monoclinic Ga₂O₃, S–Fe defect pair (S_O–Fe_Ga), ground-state configuration in each charge state by r2SCAN (remark: the supercell may bias an open shell's anisotropy; not checked against measurements) → biaxial strain coefficient of the formation energy ((001) plane, tensile strain positive) in charge state +2, Fermi energy at the valence-band maximum -122 meV/%, strain derivative of the defect formation energy under uniaxial tension along [100], charge state +2, Fermi level at the VBM 25 meV/%